First-principles data

crystal & symmetry & method & volume [Å³ per atom] \\
\hline
Zr₂ScAgTe₆ & P3̄1m, trigonal & r2SCAN & 30.3 \\
ReCd₃₁Te₂₄Se₈ & Cmm2, orthorhombic & r2SCAN+rVV10 & 32.8 \\
Zr₂KSe₄ & Cmcm, orthorhombic & r2SCAN+rVV10 & 24.8 \\
NbTi₄InO₄Te₂ & P4/mmm, tetragonal & PBEsol & 16.8 \\